- S substituting for Cu at the coincidence interface of Al-terminated θ-CuAl2(001) with Ti(0001), one solute atom per 1.08 nm², matched at 3:15 surface cells, rotated by 15°, Ti strained by 0.1% and -3.6%: DFT (r2SCAN) (remark: not checked against measurements; an idealized interface, with no sites tried inside the Ti; the partner has distorted; the host has moments that may be an artifact; the interface was relaxed in a higher electronic state; the conductor would break within itself first; the fracture surfaces are metastable) free-surface segregation energy from its most stable form, off the lattice sites beside an empty Cu site, in bulk CuAl2 (negative if bound) (solute on the CuAl2 fracture surface) -2.40 eV